Computed values

(0001)-oriented wurtzite Al<sub>0.67</sub>Sc<sub>0.33</sub>N between shorted (110)-oriented molybdenum electrodes, 8 cation planes thick, ordered alloy with zigzag chains of the rarer cation, bcc Mo strained to fit the film, abrupt single-domain model, with Nb in place of the metal of the electrode's first plane at its top interface, polarized away from the top interface
functional: r2SCAN+rVV10
remark: not checked against measurements
out-of-plane polarisation at the film centre normalised to the bulk value: 104 %

ferroelectric Pca2_1 Hf<sub>0.5</sub>Zr<sub>0.5</sub>O<sub>2</sub>(001) film sandwiched between Ti-terminated TiN(111) electrodes under short-circuit conditions, 8 cation planes thick, ordered alloy, rock-salt TiN strained to fit the film, single domain, polarization counted from cubic fluorite, with Ge in place of all the outermost cations at its top interface, polarized toward the top interface
functional: r2SCAN+rVV10
remark: not checked against measurements; an interface reacted
out-of-plane polarisation at the film centre normalised to the bulk value: 111 %

short-circuited Pt/o-Hf<sub>0.5</sub>Zr<sub>0.5</sub>O<sub>2</sub>/Pt heterostructure (polar Pca2_1 phase, all layers (111)-oriented), 6 cation planes thick, ordered alloy, fcc Pt strained to fit the film, abrupt single-domain model, polarization counted from cubic fluorite, with W in place of all the outermost cations and 1 O added for each outermost cation at its top interface, polarized toward the top interface
functional: r2SCAN+rVV10
remark: not checked against measurements; an electrode reconstructed; the film became distorted at an interface
out-of-plane polarisation at the film centre normalised to the bulk value: 74 %

a shorted capacitor of polar (Pca21) ZrO2 (001) between Ti-ended TiN(111) electrodes, 8 cation planes thick, rock-salt TiN strained to fit the film, abrupt single-domain model, polarization counted from cubic fluorite, with 1/2 F added for each outermost cation at its top interface, polarized toward the top interface
functional: r2SCAN+rVV10
remark: not checked against measurements
out-of-plane polarisation at the film centre normalised to the bulk value: 97 %